First-principles data

SevenNet-l3i5 (machine-learned potential) predicts that CoNi5 [Cmmm] has a formation energy of 0.00 eV/atom.

MS-PBEl predicts that Zn$_{2}$Ta$_{3}$O$_{8}$ (zinc tantalum oxide) [#12] (remark: doubtful: it includes the strain energy of another functional's geometry) has a formation energy of -1.99 eV/atom.